Sc₄Pd₂NiZn (space group R3̄m, rhombohedral), neutral Sc antisite on the Zn site, relative to the pure elements, supercell of 32 atoms by PBEsol => defect formation energy 1.64 eV
RuPt₂CuAl₈ (space group P422, tetragonal), neutral Ru antisite on the Pt site (next to 8 Al and 2 Cu), relative to the pure elements, supercell of 24 atoms by r2SCAN => defect formation energy 0.76 eV